Pm-3m BaZrO3(100) on C2/m Ga2O3(100) by r2SCAN+rVV10 with HSE06 band edges → valence offset (film less substrate) 0.241 eV, conduction offset (film less substrate) 0.752 eV
bilayer with MoSTe on top of HfNBr by r2SCAN+rVV10 with HSE06 band edges → electron barrier from the lower sheet into the upper 0.808 eV
single-layer MoS2/Pb(110) interface by r2SCAN+rVV10 with HSE06 band edges (remark: this method failed a lab check: a barrier's change between two contacts, against spectra) → electron barrier 0.285 eV, hole barrier 1.79 eV
Ag(111) on Mg2SiO4(100) (olivine structure) by r2SCAN+rVV10 (remark: this method failed a lab check: a work of adhesion's change between two substrates) → work of separation 0.740 J/m², work of adhesion (at most twice the metal's surface energy) 0.737 J/m², contact angle 114 degrees
C2/c Cs2PaF7(001) on Fm-3m NdN(100) by r2SCAN+rVV10 → work of separation 0.623 J/m², shortest distance across 2.45 Å, interface dipole 0.139 eV
CuPd(110) in contact with BaWO4(001) by r2SCAN+rVV10 → spacing 2.25 Å
BaS(100) on top of CaMg2Sb2(10-11), fit 2 by r2SCAN+rVV10 with HSE06 band edges → valence offset (film less substrate) -2.10 eV, conduction offset (film less substrate) -0.207 eV
BiPO4(10-10)/ThNiSn(110) interface by r2SCAN+rVV10 → shortest distance across 2.30 Å